DFT results

Within optB88-vdW//rev-vdW-DF2, the reaction Ru(CH2CHCH2)2(cod)(g) + 28 H2O(g) → Ru(s) + 14 CO2(g) + 39 H2(g) (cod: 1,5-cyclooctadiene) (remark: this method missed its lab check, putting depositions too far uphill) is found to have an electronic reaction energy of 11.71 eV, a reaction free energy with each gas at 1 bar (200 °C) of -7.96 eV, a reaction free energy with each gas at 1 bar (300 °C) of -10.61 eV and a reaction free energy with each gas at 1 bar (400 °C) of -13.37 eV. Within r2SCAN+rVV10//rev-vdW-DF2, the reaction MoHCp(CO)3(g) + 5/2 N2H4(g) → Mo(s) + 5 HCN(g) + 3 CO(g) + 11/2 H2(g) (remark: this method missed its lab check, putting depositions too far uphill) is found to have an electronic reaction energy of 9.11 eV, a reaction free energy with each gas at 1 bar (200 °C) of 0.76 eV, a reaction free energy with each gas at 1 bar (300 °C) of -0.65 eV and a reaction free energy with each gas at 1 bar (400 °C) of -2.07 eV.